Computed values

Task: estimate the rVV10 result for Hf4Ni4Bi3Sb [Fmm2] (remark: doubtful: the cell and its end members may not have kept one structure).
Answer: E_mix (ref. HfNiBi and HfNiSb, both Pmma) -0.785 meV/atom

Task: estimate the r2SCAN result for magnesium-site silver (next to 2 Cu, 2 La and 8 Mg) in Mg4LaCu [P-62m] (1/24 substitution).
Answer: substitution energy E_sub -0.10 eV

Q: What does PET-MAD-S 1.6+D3(BJ) (machine-learned potential) give for HfSn2S5Se [Cm]?
A: The V/N is 23.4 Å³/atom.

Q: What does LDA give for the (10-10) facet of YAlSi [P-62m] (18.1 Å thick film)?
A: The electron work function is 3.31 eV.

Task: estimate the AM05 result for the (010) facet of InAl2As3 [Cc] (12.3 Å thick film).
Answer: ionisation energy 5.03 eV

Q: What does r2SCAN give for neutral neon at an interstitial site in LiBaAlF6 [P312] (cell size N_atoms = 27)?
A: The maximum displacement of a host atom from its unrelaxed position is 0.059 Å.

Q: What does PBEsol give for a neutral magnesium monovacancy (site 1 of 2) in ordered Mg0.75Cd0.25F2 [Cmmm] (cell size N_atoms = 24) (remark: doubtful: the moment doesn't fit the electron count, so bands are partly filled on this k-mesh)?
A: The total spin moment ms of the cell is 1.502 μ_B and the highest spin moment of any atom is 0.250 μ_B.

Q: What does HSE06 give for the (110) facet of Ir3Ni [P4/mmm] (3.8 Å thick film)?
A: The electron work function is 5.62 eV.

Q: What does HSE06 give for the (100) surface of Mg3ZnO4 [Imm2] (3.5 Å film)?
A: The computed band gap is 3.77 eV.

Q: What does mBEEF give for a neutral O vacancy (next to 1 Mn and 1 Ta) in Ba4MnTaO8 [Cmmm] (28-atom cell, from the pure elements) (remark: doubtful: it includes the strain energy of another functional's geometry)?
A: The formation energy E_f is 5.38 eV.

Q: What does r2SCAN give for the (110) surface of MnFe2Co [Pmm2] (10.2 Å film)?
A: The electron work function is 4.04 eV.

Task: estimate the vdW-DF2 result for a neutral zinc monovacancy (site 3 of 4) in Sr3Zn11 [C2/m] (cell size N_atoms = 28).
Answer: DOS near EF (about ±0.4 eV) 0.459 states/eV per atom

Task: estimate the rev-vdW-DF2 result for Ta3WMo8 [P1].
Answer: DOS near EF (about ±0.4 eV) 0.516 states/eV per atom

Task: estimate the r2SCAN+rVV10 result for the (001) facet of Cr2Rh5 [C2/c] (16.9 Å thick film) (remark: doubtful).
Answer: computed band gap 0.00 eV

Q: What does HSE06 give for tellurium-site selenium in Nb5Te [C2/m] (1/4 substitution)?
A: The DOS near EF (about ±0.4 eV) is 0.535 states/eV per atom.

Task: estimate the sX-LDA result for Zr3InC [C2/m].
Answer: DOS near EF (about ±0.2 eV) 0.377 states/eV per atom